Calculated properties

H-Ge(100)(2×1) with one Ge-H bond on each dimer atom, recoil ejection of GeH from the surface, kick along the outward normal to the group GeH as a whole, which has 3 Ge-Ge bonds to the surface and whose Ge lies 1.45 Å below the highest atom, 1.28 nm² cell at 0 K, one trajectory after a recoil of 8.04 eV by r²SCAN molecular dynamics → attractive force drawing GeH back to the surface after 12.97 fs 3.21 eV/Å, attractive force drawing GeH back to the surface after 25.45 fs 3.95 eV/Å, attractive force drawing GeH back to the surface after 39.38 fs 2.50 eV/Å, attractive force drawing GeH back to the surface after 55.92 fs 1.32 eV/Å, attractive force drawing GeH back to the surface after 76 fs 0.80 eV/Å, attractive force drawing GeH back to the surface after 97.51 fs 0.75 eV/Å
product complex of the gas-phase protolysis Sc(Me-amd)3 + HI → Sc(Me-amd)2I + HMe-amd, singlet; HMe-amd: N,N'-dimethylacetamidine, Me-amd: N,N'-dimethylacetamidinate by r²SCAN-D4//ωB97X-D3(BJ) (remark: not checked against measurements) → relative enthalpy ΔH at 298 K (isolated reactants taken as zero) -149.9 kJ/mol
interstitial O in amorphous InGaZnO4 (cooled at 3 K/ps), at a site where it rests at charge 0 as a peroxide ion, with O bonded to In at 2.19 Å, In at 2.22 Å, Zn at 2.26 Å, and O bonded to Ga at 2.10 Å, Zn at 2.11 Å by DD-PBE0 (remark: a learned potential made the glass; not checked against measurements, and a related check on crystals missed; a single hole may be bound too weakly; one site in one model) → effective correlation energy U_eff -0.39 eV
(001)-oriented anatase TiO₂ after surface hydroxylation (4.7 × 10¹⁴ terminal OH groups/cm²), surface O atom (bonded to Ti, and to Ta of the adsorbate; accepting an H bond from O; 0.1 Å above the adsorbate-free surface's top heavy atom) beside the adsorbed product of the step O-H* + Ta(NMe2)5 → O-Ta(NMe2)4* + HNMe2, coverage 0.78 per nm² by PBEsol ΔSCF on r²SCAN+rVV10 geometries (remark: its lab check passed, but had no case like this; the real surface's full reconstruction is left out; the product may have lower forms) → O 1s core ionization energy (relative to the vacuum level of the surface with no adsorbate, calibrated using one experimental peak) 535.58 eV, O 1s relative binding energy (substrate line set to zero) -0.11 eV
amorphous HfO₂ (6.7 F nm⁻²), etch step *HfF4 + HCl(g) → *HfF4-Cl + H (on 1 O), where Cl is shared with Hf (HCl splitting its H-Cl bond), at a site where one Hf atom starts bonded to O at 1.96, O at 2.03, O at 2.03, F at 2.16, F at 2.18, F at 2.25, F at 2.43 Å, 1.19 nm² cell by r²SCAN+rVV10 (remark: not checked against measurements; one patch of a glass that a learned potential made; one site of one small amorphous model; other bonds change too; the product isn't quite the equation's; the surface is metastable, as it has a lower form) → reaction energy referenced to the separated reactants -1.24 eV
a single Y adatom on Pt(111) by RPBE (remark: the same calculation in r2SCAN+rVV10 missed its lab check on metal adatoms) → ΔE_ads from the free atom (negative = exothermic) -6.560 eV
Re [P63/mmc], cleavage on the (10-10) plane, cut between atomic planes 1.59 Å apart by PBEsol on rescaled r²SCAN geometries (remark: not checked against measurements; in r2SCAN the structure is unstable, or nearly so, even before it's strained) → ideal work of separation to form two surfaces relaxed with (1×1) periodicity 6.55 J/m2, unrelaxed work of separation (both surfaces combined) 6.82 J/m2, rigid-block cohesive strength estimated at the separation of maximum traction in r2SCAN 44.0 GPa
the reactant complex of the gas-phase reaction Ru(C2H5)Cp(CO)2 + Si(NH2)(OSiH3)3 → Ru(NHSi(OSiH3)3)Cp(CO)2 + C2H6, singlet; second reactant: a molecular model of an amino group on oxide; surface modeled: silicon oxynitride by PBE0-D3(BJ)//ωB97X-D3(BJ) (remark: not checked against measurements) → relative enthalpy ΔH at 298 K (isolated reactants taken as zero) -30.2 kJ/mol
cubic strontium titanium oxide, Zn substitutional on Ti, with the pure elements as reservoirs by HSE06 (remark: a hybrid suits this metal reservoir poorly; not checked against measurements) → E_f(q = 0, E_F = E_VBM) 8.98 eV
surface step Ir(cyclo[C(CHCH₃)CHCHCHCH])* → Ir* + cyclo[C(CHCH₃)CHCHCHCH]* on N-precovered Ir(111) (3.9 N nm⁻²), 1.03 nm² cell by r²SCAN+rVV10//rev-vdW-DF2 (remark: this method puts whole depositions too far uphill) → Δ_rE for separately adsorbed species 0.43 eV
hexagonal gallium mononitride, Mn–Sc complex (Mn_Ga–Sc_Ga), charge +1, spin 3/2, about Cs symmetry, nucleus: Ga with 4 N at 1.93 to 2.01 Å, 3.15 Å from the atom with the most spin, mean of 2 alike by r²SCAN on HSE06 geometries → e²qQ/h for ⁶⁹Ga 20.6 MHz, spin-up minus spin-down electron count in the atom's Voronoi cell 0.008 electrons
luzonite Ga3AlAs4 [P-43m], interstitial Na, an ordered alloy by r²SCAN with HSE06 band edges (remark: a lower state may be missing) → highest stable charge state 1 e, minimum stable charge state 0.00 e
beta-trisilicon tetranitride, Rh interstitial defect, charge +2, spin 1/2, about Ci symmetry, nucleus: Si with 4 N at 1.72 to 1.76 Å, 3.5 Å from the atom with the most spin, mean of 2 alike by PBEsol on HSE06 geometries (remark: the isotropic part lacks core polarization) → isotropic part of the ²⁹Si hyperfine tensor 3.20 MHz, anisotropic ²⁹Si hyperfine constant b (A∥ = a + 2b) -0.36 MHz
crystalline germanium (Fd-3m) with 6.8×10²⁰ cm⁻³ of oxygen impurities occupying 1.56% of the lattice sites, periodic array of neutral dopants, at the undoped r2SCAN lattice, site symmetry mm2, no spin-orbit coupling, conduction band edge taken at L by LAK on r²SCAN geometries (remark: not checked against measurements; another form is close in energy, and other methods may prefer it) → doping-induced energy shift of the bottom level of the split CB edge manifold -0.149 eV, spectral weight carried by the lowest level arising from the conduction-band-edge splitting 18 %, conduction band edge shift ΔE_c on doping (second-lowest split level) 0.062 eV, spectral weight of the second-lowest level formed by splitting of the conduction band edge E_c 34 %, dopant-induced energy shift of the third-lowest level arising from conduction-band-edge splitting 0.158 eV, SW of the third-lowest conduction-band-edge sublevel 31 %
α-aluminium oxide [R3̄c], Ni interstitial defect, charge -1, spin 1/2, about C1 symmetry, nucleus: Al with 5 O at 1.79 to 2.15 Å and 1 Ni at 2.18 Å, 2.18 Å from the atom with the most spin by DD-PBE0 on HSE06 geometries (remark: this charge is never the stable one; the isotropic part lacks core polarization) → isotropic ²⁷Al HFCC 119 MHz, b(²⁷Al) = (A_∥ − A_iso)/2 3.16 MHz
SiO₂(101) surface (α-cristobalite) bearing 4.9 OH/nm² as single silanols, reaction O-Fe(C5H5)* + H2S → O-Fe(SH)* + CpH (co-reactant's ligand exchange; following O-H* + FeCp2 → O-Fe(C5H5)* + CpH; the grafted Fe is bonded to one O and one OH of the surface), 1.63 nm² cell by RPBE//r²SCAN+rVV10 (remark: r2SCAN+rVV10 missed its lab check on barriers) → activation barrier relative to the adsorbed state 0.41 eV, E_TS relative to separated reactants 0.42 eV, backward barrier from the adsorbed products 0.71 eV, maximum uphill energy along the full pathway through desorption, from any state to any later one 0.42 eV